Task: estimate the r2SCAN meta-GGA result for Li2MgGa [P4/nmm].
Answer: formation energy from the elements -0.26 eV/atom